Simulation summary

[PBE] ZrPd6Ge3Si3 (P-6m2): calculated band gap = 0.00 eV
[LDA] Y2TaNbO8 (C2) (remark: doubtful): mean electron effective mass = 2.56 electron masses
[RPBE] YScV2Si4S4 (I4mm), (001) plane strained biaxially by +2.4%: density of states within about 0.4 eV of the Fermi level = 0.477 states/eV per atom
[PBEsol] NiAs-type IrSn: resistivity times mean free path, ρλ (in the basal plane) = 9.891 10⁻¹⁶ Ω m², resistivity times mean free path, ρλ (along c) = 14.73 10⁻¹⁶ Ω m²